Computed values

When KLuW2O8 in C2/c is calculated with DFT-r2SCAN (remark: the highest polar mode's), the ω_TO(Γ) is 927 cm^-1.
When zircon-type LuVO₄ is calculated with revPBE (remark: the highest polar mode's), the ω_TO(Γ) is 779 cm^-1.
In the lab, CuI (F-43m) shows a zone-centre TO phonon of 128 cm⁻¹ (zinc blende, 190 K, Raman). When gamma-CuI in F-43m is calculated with BEEF-vdW, the ω_TO(Γ) is 107 cm^-1.
We ran HSE06+D3 on orthorhombic K₃SbS₄ (remark: the highest polar mode's) and found that its ω_TO(Γ) is 391 cm^-1.
When 2H-WSe₂ is calculated with RPBE (remark: it relaxed far from the starting structure; the highest polar mode's), the ω_TO(Γ) is 294 cm^-1.
In experiments on Sn (Fd-3m), the zone-centre TO phonon is 6 THz (α (diamond)) and the zone-centre LO phonon is 197 cm⁻¹ (α-Sn, diamond structure, degenerate with TO). We ran vdW-DF-cx on α-Sn in No. 227 and found that its ω_TO(Γ) is 180 cm^-1 and its zone-centre longitudinal optic mode frequency is 180 cm^-1.
Experiment gives ZnO (P63mc) a zone-centre TO phonon of 380 cm⁻¹ (wurtzite, A1, bulk, Raman). When ZnO is calculated with HSE06+D3 (remark: the highest polar mode's), the ω_TO(Γ) is 415 cm^-1.
When K2SO4 in Pnma is calculated with DFT-HSE06 (remark: the highest polar mode's), the ω_TO(Γ) is 1184 cm^-1.
Experiment gives C (Fd-3m) a zone-centre TO phonon of 1333 cm⁻¹ (diamond, 298 K, isotopically enriched 12C, degenerate TO/LO) and a zone-centre LO phonon of 39.9 THz (diamond, 300 K, TO and LO degenerate at zone centre, Raman spectroscopy). When C in No. 227 is calculated with r2SCAN0, the ω_TO(Γ) is 1390 cm^-1 and the zone-centre longitudinal optic mode frequency is 1390 cm^-1.
When t-Na₃SbS₄ is calculated with DFT-r2SCAN (remark: the highest polar mode's), the ω_TO(Γ) is 392 cm^-1.
When AlN (P63mc) is measured, the zone-centre TO phonon is 670.8 cm⁻¹ (wurtzite, E1, Raman spectroscopy). We ran RPBE on wurtzite AlN in P63mc (remark: the highest polar mode's) and found that its ω_TO(Γ) is 636 cm^-1.
Experimentally, NaCl (Fm-3m) has a zone-centre TO phonon of 164 cm⁻¹ (approximate, single infrared absorption band). When NaCl is calculated with HSE06+D3, the ω_TO(Γ) is 188 cm^-1.
We ran BLYP on RbCoF₃ in No. 221 (remark: the highest polar mode's) and found that its ω_TO(Γ) is 311 cm^-1.
Measurements on CdTe (F-43m) find a zone-centre TO phonon of 140 cm⁻¹ (cubic). We ran OFR2 on zinc-blende CdTe in F-43m and found that its ω_TO(Γ) is 140 cm^-1.
In experiments on CaS (Fm-3m), the zone-centre TO phonon is 229 cm⁻¹. When rock salt CaS in No. 225 is calculated with PET-OMat, harmonic, on a structure that the potential relaxed and DFT didn't, the ω_TO(Γ) is 217 cm^-1.
When beta-Bi₂Mo₂O₉ is calculated with DFT-PBEsol (remark: the highest polar mode's), the ω_TO(Γ) is 903 cm^-1.
We ran PBEsol+U, on the crystal relaxed again in that on spinel CdCr₂O₄ in No. 227 (remark: the highest polar mode's) and found that its ω_TO(Γ) is 589 cm^-1.
When PtSe₂ in No. 164 is calculated with DFT-r2SCAN (remark: the highest polar mode's), the ω_TO(Γ) is 230 cm^-1.
As measured, TlBr (Pm-3m) has a zone-centre TO phonon of 5.6 meV (CsCl type, 4 K). When CsCl-type TlBr is calculated with LAK, the ω_TO(Γ) is 33.0 cm^-1.
We ran PET-MAD, harmonic, on a structure that the potential relaxed and DFT didn't on TiN and found that its ω_TO(Γ) is 535 cm^-1.
Experimentally, GaSb (F-43m) has a zone-centre TO phonon of 231 cm⁻¹ (zincblende, 4 K). When zinc-blende GaSb in F-43m is calculated with optB86b-vdW, the ω_TO(Γ) is 214 cm^-1.
When chalcopyrite CuGaS₂ is calculated with r2SCAN+rVV10 (remark: the highest polar mode's), the ω_TO(Γ) is 367 cm^-1.
When anti-ReO3 Cu₃N is calculated with vdW-DF3-opt2 (remark: the highest polar mode's), the ω_TO(Γ) is 649 cm^-1.
As measured, RbF (Fm-3m) has a zone-centre TO phonon of 154 cm⁻¹. We ran optB88-vdW on B1 RbF and found that its ω_TO(Γ) is 162 cm^-1.